First-principles data

[BLYP] BaFe2PAs (space group I4mm), Cs substituting for Ba, 1 in 5: average DOS within approximately ±0.4 eV of the Fermi level = 0.775 states/eV per atom
[revTPSS] InGaNSb (space group R3m), neutral N vacancy, 28-atom cell: average DOS within approximately ±0.4 eV of the Fermi level = 0.208 states/eV per atom
[r²SCAN] TlBPAs (space group #160), As-site Ge, 14.3% Ge: average DOS within approximately ±0.4 eV of the Fermi level = 0.134 states/eV per atom
[PBEsol] Ti₇TaSi₈ (space group #47), Ti-site Nb (site 5 of 5), 1 in 14: average DOS within approximately ±0.4 eV of the Fermi level = 0.593 states/eV per atom
[WC] Te (space group Pm-3m): average DOS within approximately ±0.4 eV of the Fermi level = 0.571 states/eV per atom
[PBE+D3(BJ)] NbSSe (space group #187) (remark: doubtful): average DOS within approximately ±0.4 eV of the Fermi level = 0.702 states/eV per atom
[PBE+D3(BJ)] Hf2S2SeTe (space group Pm), Nb substituting for Hf (next to 5 S and 1 Se), 1 in 8: average DOS within approximately ±0.4 eV of the Fermi level = 0.457 states/eV per atom
[BLYP] Ru₆NbTa (space group #123), neutral missing Ru atom (next to 4 Nb and 8 Ru), 32-atom cell: average DOS within approximately ±0.4 eV of the Fermi level = 1.069 states/eV per atom
[r²SCAN] β-MoGe2 (space group I4/mmm), neutral Ge vacancy, 27-atom cell: average DOS within approximately ±0.4 eV of the Fermi level = 0.416 states/eV per atom
[optB88-vdW] Hf₃Si₃P₈ (space group #44), Hf-site Ta (site 1 of 2), 1 in 6: average DOS within approximately ±0.4 eV of the Fermi level = 0.325 states/eV per atom
[PBEsol] W7Mo (space group P-4m2), neutral Mo vacancy, 32-atom cell: average DOS within approximately ±0.4 eV of the Fermi level = 0.533 states/eV per atom
[PBE] NbTi₂HfN₄ (space group #156): average DOS within approximately ±0.4 eV of the Fermi level = 0.398 states/eV per atom
[r²SCAN] Hf2Ni2Sn (space group P4/mbm): average DOS within approximately ±0.4 eV of the Fermi level = 0.426 states/eV per atom
[LDA] Hf4Ni7Ge6 (space group Im-3m): average DOS within approximately ±0.4 eV of the Fermi level = 0.723 states/eV per atom
[r²SCAN] HfZrN (space group Cmmm), O substituting for N (next to 4 Hf and 2 Zr), 1 in 8: average DOS within approximately ±0.4 eV of the Fermi level = 0.414 states/eV per atom
[r²SCAN] BiCdCaF (space group #129), Bi-site Te, 1 in 8: average DOS within approximately ±0.4 eV of the Fermi level = 0.108 states/eV per atom
[PBE+D3(BJ)] MoTaS₄ (space group #59): average DOS within approximately ±0.4 eV of the Fermi level = 0.424 states/eV per atom
[r²SCAN] Sn₂Li₅ (space group #166), neutral missing Sn atom, 28-atom cell: average DOS within approximately ±0.4 eV of the Fermi level = 0.212 states/eV per atom
[PBEsol] NiCoO₂ (space group #166), O-site F, 12.5% F (remark: not the ground state; doubtful): average DOS within approximately ±0.4 eV of the Fermi level = 0.999 states/eV per atom, spin polarisation in the vicinity of the Fermi level = -55.82 %, total magnetic moment per cell = 17.66 μB, highest spin moment of any atom = 2.456 μB
[LAK] InAu₂Lu (space group #225): average DOS within approximately ±0.4 eV of the Fermi level = 0.348 states/eV per atom
[WC] SrHg (space group Pm-3m): average DOS within approximately ±0.4 eV of the Fermi level = 0.619 states/eV per atom
[PBEsol] Pd₂TiZrSi₄ (space group #6): average DOS within approximately ±0.4 eV of the Fermi level = 0.370 states/eV per atom
[PBEsol] GaAlIn₄Li₈As₂ (space group #12): average DOS within approximately ±0.4 eV of the Fermi level = 0.291 states/eV per atom
[LAK] Ni₂Mo₃ (space group #12): average DOS within approximately ±0.4 eV of the Fermi level = 0.601 states/eV per atom